r²SCAN+rVV10 predicts that B₄Ir₃Zr (P6₃/m) has a net magnetic moment μ of 0.00 μB per atom.